DFT results

[rev-vdW-DF2] H-elimination step cyclo[C(CH)CCHCHCH]* → cyclo[C(C)CCHCHCH]* + H* on an Al3Sc(111) slab with Al/Sc termination (remark: not checked against measurements): ΔE_rxn (species adsorbed separately) = 0.49 eV
[r2SCAN+rVV10//rev-vdW-DF2] breakdown of CCCHCC already adsorbed on ruthenium (10-11) into CCHCC* and adsorbed C (remark: not checked against measurements): ΔE_rxn (species adsorbed separately) = -0.82 eV
[optB88-vdW//rev-vdW-DF2] reaction Ni(Me-amd)* → Ni* + Me-amd* on Al/Ni-terminated NiAl(110) precovered with 5.3 Al(CH3) per nm², 0.94 nm² cell, Me-amd: N,N'-dimethylacetamidinate (remark: this method puts whole depositions too far uphill; an adsorbed state may be short-lived): ΔE_rxn (species adsorbed separately) = -0.60 eV
[RPBE//r2SCAN+rVV10] amorphous SiO2 with an areal OH density of 4.1 groups/nm², reaction O-H* + O-HfBr3* → (O)2HfBr2* + HBr (later ligand exchange; following O-H* + HfBr4 → O-HfBr3* + HBr; the grafted Hf is bonded to one O and one OH of the surface), 1.45 nm² cell (remark: not checked against measurements; one patch of a glass that a learned potential made): reaction energy to the separated products = 0.40 eV, reaction energy including product desorption, at the best site found = 0.10 eV, ΔE(ads. products), pre-desorption reaction energy = 0.53 eV, desorption energy of the gas-phase product = -0.13 eV
[optB88-vdW//rev-vdW-DF2] CHNH(ads) → CH(ads) + NH(ads) on CoSi2(111) with Si termination (remark: not checked against measurements): ΔE_rxn (species adsorbed separately) = 0.91 eV
[optB88-vdW//rev-vdW-DF2] reaction Ti(CH3NCH2)* → Ti* + CH3NCH2* on Si-terminated C54-TiSi2(111) (remark: this method puts whole depositions too far uphill): ΔE_rxn (species adsorbed separately) = 0.16 eV
[rev-vdW-DF2] reaction Ti(CH3NCH2)(N(CH3)2)* → Ti(N(CH3)2)* + CH3NCH2* on Al-terminated Al3Ti(110) (remark: this method puts whole depositions too far uphill; the program warned about an electronic state): ΔE_rxn (species adsorbed separately) = 1.25 eV
[rev-vdW-DF2] surface reaction CH3C(O)CHO* + O* ⟶ CH3C(O)CO* + OH* on the Cu(111) slab (remark: not checked against measurements): ΔE_rxn (species adsorbed separately) = -0.04 eV
[optB88-vdW//rev-vdW-DF2] breakdown of CC(CF3)O already adsorbed on rhodium (111) into CF3CO* and adsorbed C (remark: not checked against measurements): ΔE_rxn (species adsorbed separately) = -0.08 eV
[optB88-vdW//rev-vdW-DF2] the reaction HBr* + O* → OH* + Br* on Mo(321) (remark: not checked against measurements): ΔE_rxn (species adsorbed separately) = -1.99 eV
[HSE06-D3(BJ)//r2SCAN+rVV10] amorphous Si3N4 with 4.3 NH2 and 4.3 NH per nm², reaction [C2H3O2]* + HfCp(OMe)3 → OMe* + [C2H3O2]Hf(C5H5)(OMe)2 (HfCp(OMe)3 = (cyclopentadienyl)trimethoxohafnium) at a full inhibitor layer of acetic acid (bound by AcOH + NH2* → C2H3O2* + NH3; 4.3 per nm²), 1.16 nm² cell (remark: not checked against measurements; its edge-sharing tetrahedra may be unusually reactive; one patch of a glass that a learned potential made; the slab has a lower form): E(separated products) − E(separated reactants) = -0.28 eV
[RPBE//r2SCAN+rVV10] otherwise clean Si0.25Ge0.75(001)-2×1, reaction H* + H* → H2(g) (recombinative desorption) at neighbouring atoms of two dimers in one row (Si-H and Si-H), 2.51 nm² cell (remark: not checked against measurements; one random arrangement of the alloy): reaction energy to the separated products = 1.36 eV, ΔE(ads. products), pre-desorption reaction energy = 1.39 eV, desorption energy of the gas-phase product = -0.02 eV
[RPBE//rev-vdW-DF2] the reaction MoCp2* + H* → Mo(Cp)* + CpH* on Mo/Si-terminated tetragonal MoSi2(110) (remark: this method puts whole depositions too far uphill): ΔE_rxn (species adsorbed separately) = -0.43 eV
[HSE06-D3(BJ)//r2SCAN+rVV10 with a CCSD(T) cluster correction] otherwise H-covered Si(001)-(2×1) with SB steps (nonrebonded), reaction Si2H5* + H* → SiH2* + SiH4(g) (elimination from an adsorbed fragment; the group's SiH3 leaves with the other site's H) at two neighbouring atoms of a step's edge (Si-Si2H5 and Si-H), 4.73 nm² cell (remark: not checked against measurements): reaction energy to the separated products = 1.22 eV, ΔE(ads. products), pre-desorption reaction energy = 2.52 eV
[ωB97M-V//r2SCAN+rVV10] a-HfO2 slab with 6.7 surface OH per nm², reaction O-[C5H13O2Si]* + HfCp2Me2 → O-Hf(C5H5)2Me* + [C5H13O2Si]Me* (HfCp2Me2 = bis(cyclopentadienyl)dimethylhafnium) at a full inhibitor layer of trimethoxy(propyl)silane (bound by Si(nPr)(OMe)3 + H* → SiC5H13O2* + CH4O; 2.5 per nm²), less one molecule per cell,, 1.19 nm² cell (remark: not checked against measurements; one patch of a glass that a learned potential made): reaction energy before product desorption, relative to the separated reactants = -0.48 eV
[optB88-vdW//r2SCAN+rVV10] clean W(110), reaction [C2H5O]* + Hf(MeCp)2Me(OMe) → Me* + [C2H5O]Hf(MeCp)2(OMe) (Hf(MeCp)2Me(OMe) = methoxo(methyl)bis(methylcyclopentadienyl)hafnium) at a full inhibitor layer of ethanol (bound by EtOH → C2H5O* + ½ H2; 6.7 per nm²), 1.48 nm² cell (remark: not checked against measurements; the separated products may be too high): E(separated products) − E(separated reactants) = 0.22 eV